Simulation summary

Within r2SCAN+rVV10, a short-circuited TiN(111)/HfO2(001)/TiN(111) capacitor with a polar Pca2_1 film and Ti-terminated electrodes (8 cation planes thick, rock-salt TiN strained to fit the film, abrupt single-domain model, polarization counted from cubic fluorite, with 1/2 O removed for each outermost cation at its top interface) (remark: not checked against measurements) is found to have an energy difference between the two polarisation directions (upward minus downward) of -0.06 J m-2 and a voltage on the top electrode that equalizes the depths of the two ferroelectric wells, to first order of 0.06 V.

One impact of a neutral 25 eV He atom on p(2×2)-reconstructed Si(100) (initially bare, buckled dimers) after an uptake of 13.5 F atoms nm⁻² (incident along the normal, on a line that passes 0.72 Å from F 1.0 Å above the top and 1.81 Å from Si 0.2 Å below the top, slab at 0 K, depths below the host's highest atom, negative above it) was studied in r2SCAN molecular dynamics (remark: one trajectory, not a mean), where its shortest projectile–atom distance in the 0.4 fs snapshot equals 2.81 Å, its shortest projectile–atom distance in the 2.2 fs snapshot equals 2.19 Å, its shortest projectile–atom distance in the 4.1 fs snapshot equals 1.60 Å, its shortest projectile–atom distance in the 6 fs snapshot equals 1.11 Å, its shortest projectile–atom distance in the 8.6 fs snapshot equals 1.17 Å and its shortest projectile–atom distance in the 10.8 fs snapshot equals 1.74 Å.

TiF4 adsorbate on a distorted, bare cubic TaN(100) slab (coverage 0.65 per nm², intact) was studied in vdW-DF2 (remark: the thin slab distorts; the surface is metastable, as it has a lower form), where its d_min(Ti_ads-N_surf) equals 2.01 Å.

a free-standing (011) slab of polar orthorhombic (Pca21) HfO2 with 8 cation layers (polar axis c, with 3 × (O replaced by 2 F) on each face per 37 Å² cell) was studied in r2SCAN on r2SCAN+rVV10 geometries (remark: not checked against measurements; includes the effect of the field from its faces' net charge; the bare film is only metastable), where its energy of the exchange reaction between the bare film and HF, evolving H2O, per O replaced by 2 F (negative if exothermic) equals -2.112 eV.

The B_{Al}–Ca_{Al} center in AlN (charge 0, spin 1/2, about Cs symmetry, nucleus: N with 3 Al at 1.91 to 1.92 Å, with the most spin) was studied in r2SCAN on HSE06 geometries (remark: in a test radical the isotropic part was over 25% off the all-electron value), where its ¹⁴N Fermi contact hyperfine constant equals 47.7 MHz and its axial part b of the ¹⁴N hyperfine interaction (A∥ = a_iso + 2b) equals 36.4 MHz.

An N atom (bonded to 1 N at 1.43 Å and 2 Si at 1.72 to 1.74 Å; 3.5 Å from the defect's centre; 3.0 Å into the amorphous Si3N4 from the interface) at interstitial O (charge 0; 0.5 Å into the amorphous Si3N4 from the interface) in a stack of Si3N4 with an overlayer of SiO2 was studied in r2SCAN ΔSCF on HSE06 geometries (remark: atoms' shifts narrowly missed their lab check; one small model of the interface), where its N 1s chemical shift from the average binding energy in the bulk-like region of the amorphous Si3N4 in the absence of the defect equals 1.04 eV.

The recoil ejection of MoN from the surface of N/Mo(110) at a coverage of 4.8 atoms/nm² (kick along the outward normal to the group MoN as a whole with ligands that it shared with its neighbours, which has 10 Mo-Mo, 1 Mo-N and 2 N-Mo bonds to the surface and whose Mo lies 0.94 Å below the highest atom, 0.84 nm² cell at 0 K, one trajectory after a recoil of 10.92 eV, the departing fragment being the kicked atoms with any ligands that hung on them, less any that have broken away) was studied in r2SCAN molecular dynamics, where its sum of the atomic-sphere magnetic moments of the departing fragment at 13.41 fs equals 0.00 μ_B, its sum of the atomic-sphere magnetic moments of the departing fragment at 26.62 fs equals 1.48 μ_B, its sum of the atomic-sphere magnetic moments of the departing fragment at 43.37 fs equals 2.85 μ_B, its sum of the atomic-sphere magnetic moments of the departing fragment at 59.32 fs equals 3.84 μ_B, its sum of the atomic-sphere magnetic moments of the departing fragment at 78.97 fs equals 3.75 μ_B and its sum of the atomic-sphere magnetic moments of the departing fragment at 104.23 fs equals 3.91 μ_B.

Within HSE06, W on Hf's site next to a vacancy of O in HfZrO4 [Pc] (polar orthorhombic phase, Hf and Zr in alternate (001) planes, charge +3, spin 1/2, on the O site with 2 Hf and 2 Zr at a mean 2.19 Å, about C1 symmetry, nucleus: O with 1 W at 1.98 Å and 2 Zr at 2.08 to 2.21 Å, 1.98 Å from the atom with the most spin) is found to have a Fermi contact hyperfine coupling a_iso of ¹⁷O of -2.59 MHz, an axial component of the ¹⁷O hyperfine tensor, (A∥ − A_iso)/2 of -8.57 MHz, an atomic spin population (Voronoi partitioning) of 0.061 electrons and a PAW-sphere p spin population of the atom of 0.027 electrons.

O migration by the interstitial mechanism in W2C [P-31m] (in the fastest direction, within the (001) plane, under 1 bar of O2, as if the solution stayed dilute and no compound formed) was studied in r2SCAN + harmonic transition-state theory (remark: not checked against measurements; beyond the dilute limit, so only a formal value), where its log10 permeability in atoms/(m·s) at 100 °C equals 9.3 and its log10 permeability in atoms/(m·s) at 400 °C equals 12.8.

An In atom (bonded to 5 O at 2.05 to 2.25 Å; 2.4 Å from the defect's centre; 4.4 Å into the amorphous In3GaZn2O8 from the interface) at interstitial H (charge +1; 6.2 Å into the amorphous In3GaZn2O8 from the interface) in a stack of amorphous HfO2 on amorphous In3GaZn2O8 was studied in HSE06 ΔSCF (remark: atoms' shifts narrowly missed their lab check; one small model of the interface), where its In 3d core-level shift relative to the same atom in the defect-free structure equals 0.39 eV.

Bi replacing Al in ordered Ga0.75Al0.25P [P-43m, No. 215] (alloy with ordered site occupancies) was studied in DD-RSH-CAM, where its zero-phonon line for hole capture in charge state 0 equals 1.33 eV, its reorganization energy for hole capture by the q = 0 defect equals 0.15 eV, its avg. phonon energy (h⁺ capture at q = 0) equals 37 meV, its Huang–Rhys factor S (lower bound, hole capture, q = 0) equals 3.9, its classical nonradiative hole-trapping barrier (defect charge 0 before capture) equals 2.40 eV and its PL peak position for radiative hole capture by the 0 charge state equals 1.18 eV.

An O atom (bonded to 3 Ga at 1.84 to 2.03 Å) (the lower in coupling of 2 such) in amorphous In-Ga oxide (In:Ga = 1:5) (defect-free, quenched sample 3) was studied in r2SCAN with semicore states (remark: such values missed their lab check; a learned potential made the glass), where its C_Q (e²qQ/h) of ¹⁷O equals 4.64 MHz.